Computed values

Ca2TiO4 in No. 139 was studied in PBEsol, where its onset of strong absorption (10 per μm) equals 3.209 eV, its reflectance at 589 nm equals 18.25 %, its refractive index at 589 nm equals 2.491, its extinction coefficient at 589 nm equals 0.000, its refractive index at 193 nm equals 2.136 and its extinction coefficient at 193 nm equals 1.243.
double perovskite Sr2AlTaO6 in No. 225 (biaxially strained by +0.5% in the (110) plane) was studied in r2SCAN, where its onset of strong absorption (10 per μm) equals 4.848 eV, its reflectance at 589 nm equals 12.64 %, its refractive index at 589 nm equals 2.103, its extinction coefficient at 589 nm equals 0.000, its refractive index at 193 nm equals 1.643 and its extinction coefficient at 193 nm equals 0.792.
B6NP5 in No. 25 (+3% (001) biaxial strain, out-of-plane dimension fixed) was studied in PBEsol, where its onset of strong absorption (10 per μm) equals 3.349 eV, its reflectance at 589 nm equals 29.07 %, its refractive index at 589 nm equals 3.338, its extinction coefficient at 589 nm equals 0.080, its refractive index at 193 nm equals 2.817 and its extinction coefficient at 193 nm equals 3.567.
Zn3Se2Te in No. 119 was studied in r2SCAN, where its onset of strong absorption (10 per μm) equals 3.007 eV, its reflectance at 589 nm equals 23.58 %, its refractive index at 589 nm equals 2.874, its extinction coefficient at 589 nm equals 0.185, its refractive index at 193 nm equals 1.806 and its extinction coefficient at 193 nm equals 2.219.